crystal & system & theory & remark & harmonic wave number of the lowest-energy mode in the band [cm-1] & maximum harmonic wavenumber among the band's modes [cm-1] & harmonic IR band position for out-of-plane polarization [cm-1] & ω$_{harm}$ (E ∥ surface) [cm-1] \\
\hline
α-cristobalite SiO$_{2}$(101) slab bearing 4.9 single silanols (≡Si-OH) per square nanometer of surface & band of the Si-O stretch of OH bonded to Si (mixed with the motion of the slab's own bonds; the higher in wavenumber of 2 such; 2 modes per cell) at the reacting site after the step O-SiMe3* + HfCl4 → O-HfCl3* + SiMe3Cl (earlier: SiMe3(NMe2) binds at O-H and loses NMe2 as HNMe2), simulation cell of 1.6 nm² & r2SCAN+rVV10 & such values missed their lab check in r2SCAN+rVV10; the product may have lower forms & 967 & 989 & 973 & 985 \\